Computed values

When chromium diffusing by the vacancy mechanism in W2C (P-31m, no. 162) (on W's site, paired with a vacancy of W) is calculated with r2SCAN, the Bader charge of Cr (at the transition state) is 0.84 e, the magnetic moment of Cr (at the transition state) is 1.32 μB, the relaxation volume (at the transition state) is -6.0 Å³, the shortest Cr-C distance (at the transition state) is 1.98 Å and the shortest Cr-W distance (at the transition state) is 2.46 Å.
We ran r2SCAN on substitutional chromium on the nickel site in Ni2Si (Pnma, no. 62) (the lowest of the inequivalent sites) and found that its Bader charge of Cr is 0.79 e, its magnetic moment of Cr is 2.74 μB, its relaxation volume is 4.4 Å³, its shortest Cr-Si distance is 2.45 Å and its shortest Cr-Ni distance is 2.54 Å.
We ran r2SCAN on substitutional chromium on the gold site in Al2Au (Fm-3m, no. 225) and found that its Bader charge of Cr is -1.03 e, its magnetic moment of Cr is 3.54 μB, its relaxation volume is 3.1 Å³ and its shortest Cr-Al distance is 2.62 Å.
We ran r2SCAN on chromium diffusing by the vacancy mechanism in Al3Ti (I4/mmm, no. 139) (starting from Cr on Al's site and a vacancy of Al, whose lowest pair has Cr moved to Ti's site) and found that its Bader charge of Cr (at the transition state) is -0.22 e, its magnetic moment of Cr (at the transition state) is 3.14 μB, its relaxation volume (at the transition state) is -0.9 Å³, its shortest Cr-Al distance (at the transition state) is 2.66 Å and its shortest Cr-Ti distance (at the transition state) is 2.79 Å.